Task: estimate the r²SCAN+U result for GaPdNiF6 [C2/c, monoclinic].
Answer: magnetic moment per atom 0.00 μB per atom

Task: estimate the r²SCAN+U result for Fe2Rb4O5 [C2/c, monoclinic].
Answer: magnetic moment per atom 0.00 μB per atom

Task: estimate the r²SCAN result for BiGdCa2O6 [R3, rhombohedral].
Answer: magnetic moment per atom 0.70 μB per atom

Task: estimate the r²SCAN+U result for UNpO5 [C2/c].
Answer: magnetic moment per atom 0.00 μB per atom

Task: estimate the r²SCAN+U+rVV10 result for CoCu2AgF8 [C2, monoclinic].
Answer: magnetic moment per atom 0.00 μB per atom

Task: estimate the r²SCAN+rVV10 result for CeTl2SbS4 [Imma, orthorhombic].
Answer: magnetic moment per atom 0.00 μB per atom

Task: estimate the r²SCAN+rVV10 result for NbCs2I2Cl4 [I4/mmm, tetragonal].
Answer: magnetic moment per atom 0.11 μB per atom

Q: What does r²SCAN give for BiZr2 [Cmcm, orthorhombic]?
A: The magnetic moment per atom is 0.17 μB per atom.